formula, symmetry, functional, result
InV2Cl6, P-31m, DFT (r2SCAN), Curie temperature (Tc) 178 K; mean-field estimate of the ordering temperature 206 K; Curie–Weiss temperature 206 K; spin-wave bandwidth 54 meV; spin-wave stiffness 310 meV Å²; exchange stiffness 3.0 pJ/m
Sc6MnIn2, P-62m, DFT (r2SCAN), Curie temperature (Tc) 630 K
BiAlRhO6, P-31c, DFT (r2SCAN), Curie temperature (Tc) 119 K; spin-wave stiffness 211 meV Å²; exchange stiffness 0.86 pJ/m
HfTi3Fe2, P4/mmm, DFT (r2SCAN), Curie temperature (Tc) 646 K; mean-field estimate of the ordering temperature 820 K; Curie–Weiss temperature 820 K; spin-wave bandwidth 478 meV
Sc2MgZr5, Amm2, DFT (r2SCAN), Curie temperature (Tc) 20 K; mean-field estimate of the ordering temperature 30 K; Curie–Weiss temperature 30 K; spin-wave bandwidth 57 meV
Ti3FePd2Al3, P-62m, DFT (r2SCAN), Curie temperature (Tc) 342 K; mean-field estimate of the ordering temperature 452 K; Curie–Weiss temperature 452 K; spin-wave bandwidth 364 meV
Sr4Ta3VO12, Im-3m, DFT (r2SCAN), Curie temperature (Tc) 327 K; mean-field estimate of the ordering temperature 408 K; Curie–Weiss temperature 408 K
YZn3Mn4O12, Im-3, DFT (r2SCAN), Curie temperature (Tc) 171 K; mean-field estimate of the ordering temperature 192 K; Curie–Weiss temperature 192 K; spin-wave bandwidth 41 meV; spin-wave stiffness 167 meV Å²; exchange stiffness 4.4 pJ/m